DFT results

Compound	Symmetry	Theory	Remark	Result
Ba2CoO6Ru	I4/mmm, #139	r2SCAN+U	-	maximum local moment m_max 2.72 μ_B; μ_0M 0.00 T; magnitude of the spin polarization at the Fermi level 0.0 %; energy of the lowest non-ferromagnetic order relative to the ferromagnetic state -16 meV per magnetic atom
K2Mn3V2O9	P-3m1	r2SCAN+U	the magnetic order is undecided	maximum local moment m_max 3.99 μ_B; μ_0M 0.25 T
Co3Rh	P63/mmc, #194	r2SCAN	-	maximum local moment m_max 2.03 μ_B; μ_0M 1.61 T; magnitude of the spin polarization at the Fermi level 63 %; energy of the lowest non-ferromagnetic order relative to the ferromagnetic state 75 meV per magnetic atom
KO4VY	P4/nmm, #129	r2SCAN+U	-	maximum local moment m_max 0.71 μ_B; μ_0M 0.00 T; energy of the lowest non-ferromagnetic order relative to the ferromagnetic state -36.4 meV per magnetic atom